DFT results

Q: What does PBE give for tetragonal LuO2 (space group P4/nmm)?
A: The near-Fermi-level density of states (DOS, window half-width ≈ 0.2 eV) is 0.338 states/eV per atom.

Q: What does optB88-vdW give for a two-dimensional structure of NbMoTe4 (remark: doubtful: it includes the strain energy of another functional's geometry)?
A: The enthalpy of formation is -0.2 eV atom⁻¹.

Task: estimate the PBE result for wurtzite AlSb (with the lattice vectors of GaSb).
Answer: avg. NN distance rNN 2.686 Å and avg. NN distance at the Al site (4 neighbors) 2.689 Å

Q: What does PBE give for InBBi2 (space group R3m) (on the lattice of InBSb2)?
A: The calculated energy gap is 0.0 eV.

Task: estimate the PBEsol result for AgCuIn (space group I4mm).
Answer: K0 102 GPa

Q: What does revTPSS give for rhombohedral HfAuTeSe (space group R3m) (at 8 GPa)?
A: The near-Fermi-level density of states (DOS, window half-width ≈ 0.2 eV) is 0.583 states/eV per atom and the mean magnitude of the group velocity on the Fermi surface is 5.059 10⁵ m/s.

Task: estimate the MACE-MPA-0 (machine-learned potential) result for tetragonal Ta2RuCo (space group P4/mmm) (remark: not the ground state; without LO-TO splitting).
Answer: maximum zone-center phonon frequency (no LO-TO splitting) 155 cm-1

Q: What does revPBE give for GaGe3 (space group Fm-3m) (remark: doubtful)?
A: The near-Fermi-level density of states (DOS, window half-width ≈ 0.2 eV) is 0.572 states/eV per atom and the mean magnitude of the group velocity on the Fermi surface is 9.742 10⁵ m/s.

Q: What does rigid-ion Morse (force field) give for MgCoO2 (space group Pmmm)?
A: The K0 is 164 GPa.

Task: estimate the LDA result for cubic K2RbBiBr6 (space group Fm-3m).
Answer: calculated smallest direct gap 3.287 eV

Task: estimate the PBEsol result for a two-dimensional structure of HfNBr (strained +1% along both in-plane axes).
Answer: calculated energy gap 1.9 eV

Q: What does RPBE+D3 give for rhombohedral AlBNAs (space group R3m)?
A: The harmonic average of the effective mass of holes over crystal directions is 0.308 m_0.

Task: estimate the PBEsol result for hexagonal Cs6CuAgO2 (space group P-6m2) (-1.5% isotropic strain within the (0001) plane).
Answer: mean atomic volume 37 Å3/atom

Q: What does MACE-MPA-0 (machine-learned potential) give for bronze-phase TiO2 (-0.75% isotropic strain within the (100) plane)?
A: The energy relative to the unstrained structure is 1.083 meV per atom and the average in-plane stress (σxx + σyy)/2 (tensile > 0) is -1.902 GPa.

Task: estimate the SevenNet-l3i5 (machine-learned potential) result for trigonal YScGaN3 (space group P3m1) (-3.6% (0001) biaxial strain, out-of-plane dimension fixed).
Answer: energy relative to the unstrained structure 45.06 meV per atom and average in-plane stress (σxx + σyy)/2 (tensile > 0) -17.51 GPa

Task: estimate the SevenNet-l3i5+D3(BJ) (machine-learned potential) result for monoclinic PbZn3Se2Te2 (space group Cm) (-2.4% isotropic strain within the (010) plane).
Answer: mean atomic volume 27 Å3/atom